Simulation summary

1. Rh3Al [I4/mmm], (100) surface, 7.6 Å film: DFT-PBEsol N(E) within ~0.2 eV of E<sub>F</sub> 1.109 states/eV per atom
2. ScPtAgIn, (110) film, about 12 Å thick, with Li for the outermost Ag: DFT-HSE06 N(E) within ~0.2 eV of E<sub>F</sub> 0.395 states/eV per atom
3. Ag7Cu3 [P4/mmm], (110) surface, 4.0 Å film: r²SCAN+rVV10 N(E) within ~0.2 eV of E<sub>F</sub> 0.290 states/eV per atom
4. AuAg<sub>5</sub>(10-10) slab [P-62m, No. 189], film 8.6 angstroms in thickness: DFT-PBEsol N(E) within ~0.2 eV of E<sub>F</sub> 0.366 states/eV per atom
5. Zr<sub>3</sub>PtNi<sub>2</sub>Zn<sub>3</sub> [P-62m, No. 189]: DFT-PBEsol N(E) within ~0.2 eV of E<sub>F</sub> 0.714 states/eV per atom
6. AsP [C2/m, No. 12]: vdW-DF N(E) within ~0.2 eV of E<sub>F</sub> 0.155 states/eV per atom, ⟨v<sub>F</sub>⟩ 5.956 10⁵ m/s
7. ordered Hf<sub>0.25</sub>Zr<sub>0.25</sub>Ti<sub>0.5</sub>N(110) slab [P4mm, No. 99], film 8.8 angstroms in thickness: MS-B86bl N(E) within ~0.2 eV of E<sub>F</sub> 0.438 states/eV per atom
8. Mg<sub>3</sub>YCu<sub>3</sub>(0001) slab [P6<sub>3</sub>/m, No. 176], film 10.9 angstroms in thickness: HISS N(E) within ~0.2 eV of E<sub>F</sub> 0.417 states/eV per atom
9. Ti8ZnSb2 [C2/m], (001) surface, 12.7 Å film: DFT (LDA) N(E) within ~0.2 eV of E<sub>F</sub> 1.371 states/eV per atom
10. PtCu(001) slab [I4<sub>1</sub>/amd, No. 141], film 15.2 angstroms in thickness: DFT-PBEsol N(E) within ~0.2 eV of E<sub>F</sub> 1.044 states/eV per atom
11. YScSe<sub>2</sub>(11-20) slab [R3m, No. 160], film 5.7 angstroms in thickness: DFT-PBEsol N(E) within ~0.2 eV of E<sub>F</sub> 0.668 states/eV per atom
12. Ga<sub>2</sub>Al<sub>2</sub>N<sub>3</sub>P [R3m, No. 160]: HISS N(E) within ~0.2 eV of E<sub>F</sub> 0.038 states/eV per atom
13. Sc<sub>8</sub>Te(10-10) slab [P-62m, No. 189], film 14.5 angstroms in thickness: r²SCAN+SOC N(E) within ~0.2 eV of E<sub>F</sub> 1.223 states/eV per atom
14. Hf<sub>3</sub>Co<sub>2</sub>Cu(110) slab [P4/mmm, No. 123], film 8.9 angstroms in thickness: DFT-HSE06 N(E) within ~0.2 eV of E<sub>F</sub> 0.525 states/eV per atom
15. AgCu<sub>4</sub>Zn<sub>5</sub>(110) slab [P4/mmm, No. 123], film 6.0 angstroms in thickness: DFT-HSE06 N(E) within ~0.2 eV of E<sub>F</sub> 0.264 states/eV per atom
16. Mg<sub>3</sub>RhAg<sub>2</sub>(10-10) slab [P-3m1, No. 164], film 7.8 angstroms in thickness: DFT-r2SCAN (remark: doubtful) N(E) within ~0.2 eV of E<sub>F</sub> 0.359 states/eV per atom